DFT results

HSE06+D3 predicts that KCu4AsTe in R3m, No. 160 has a formation energy of -0.27 eV per atom.
DFT-r2SCAN gives Li5SbSe in I41md, No. 109 a shear modulus of 24 GPa and a Young's modulus of 58 GPa.
DFT-r2SCAN predicts that In2W2O5 in P21, No. 4 has a formation energy of -1.68 eV per atom.
DFT-r2SCAN gives VGe in Pm-3m a density of 6.84 g/cm³, an energy above competing phases of 201 meV/atom, a cohesive energy of 4.41 eV/atom and a states at Fermi level of 0.41 per eV per atom.
DFT-r2SCAN predicts that Ba2NiGe2P5 in P-1, No. 2 (remark: the magnetic order is undecided) has a largest atomic moment of 0.49 μB, a magnetisation of 0.00 T, a size of the spin polarisation at Fermi level of 0.00 % and a lead of parallel spins over the best other order of 0.0 meV per magnetic atom.
r2SCAN+rVV10 gives MgSn5N4 in P-3m1 a volume of 16.1 Å³ per atom.
r2SCAN+rVV10 predicts that Ga2TiS5 in Cmcm, No. 63 has a density of 3.32 g/cm³, an energy above competing phases of 54 meV/atom and a cohesive energy of 4.32 eV/atom.
DFT-r2SCAN gives Sc2WMn6 in I41/amd a net magnetic moment of 0.00 μB per atom.
DFT-r2SCAN predicts that La8Ag35In13 in Pm, No. 6 (no spin) has a density of 8.86 g/cm³, a cohesive energy of 3.18 eV/atom and a states at Fermi level of 0.341 per eV per atom.
DFT-HSE06 predicts that Y4N2Se2S in C2/m has a calculated least direct gap of 2.41 eV.
AFQMC on cohesion (with the RPA's size correction) gives MgAl2SiN4 in Pmn21, No. 31 a cohesive energy by AFQMC of 5.62 eV per atom and a share of the cohesive energy that comes from correlation of 35 %.
DFT-r2SCAN gives ZrTi2NbMoN5 in R3m, No. 160 (remark: the magnetic order is undecided) a net magnetic moment of 0.04 μB per atom.
r2SCAN fit to orders gives Y8MnFe4Sc2GaO24 in Cc, No. 9 (transition: Néel) a mean-field Néel temperature by the fit to orders of 671 K, a Curie-Weiss temperature by the fit to orders of -712 K, a magnon bandwidth by the fit to orders of 96 meV and a magnon speed by the fit to orders of 22.1 km/s.
DFT-r2SCAN predicts that W2MnB2 in P4/mbm, No. 127 has a net magnetic moment of 0.00 μB per atom.
DFT-r2SCAN gives ScGeNbO6 in P42nm, No. 102 a volume of 11.0 Å³ per atom.
DFT-r2SCAN gives La5Cu4GaAl15 in I4mm, No. 107 a calculated band gap of 0.00 eV.